The reaction O-InMe(dmp)* + H2O → O-In(OH)(dmp)* + CH4 (co-reactant's ligand exchange; following O-H* + InMe2(dmp) → O-InMe(dmp)* + CH4; the grafted In is bonded to one O of the surface; dmp = 3-dimethylaminopropyl) on (101) face of α-cristobalite (SiO2) bearing 4.9 single silanols (≡Si–OH) per square nanometre (simulation box cross-sectional area: 1.63 nm2) was studied in transition-state theory on rev-vdW-DF2//r2SCAN+rVV10 (remark: r2SCAN+rVV10 missed its lab check on barriers), where its log10 k for the surface reaction of the adsorbed reactant (k in s⁻¹, 300 °C) equals 2.5 and its log10 k for the surface reaction of the adsorbed reactant (k in s⁻¹, 400 °C) equals 3.9.
A surface Cu atom (bonded to H and 9 Cu; level with the adsorbate-free surface's top heavy atom; one of 2 alike) beside the adsorbed product of the step C5H5* → C5H4* + H* (earlier: Cp is adsorbed alone) on pristine copper (111) substrate (θ = 1.14 nm⁻²) was studied in r2SCAN+rVV10 (remark: the product may have lower forms), where its Cu–H bond length equals 1.71 angstrom, its minimum bond distance r_min(Cu–Cu) equals 2.49 angstrom and its maximum Cu–Cu bond length equals 2.61 angstrom.